Si: silicon with 1 As added and 2 Si removed, structure 07a141
functional: r²SCAN
energy from the start: -0.99 eV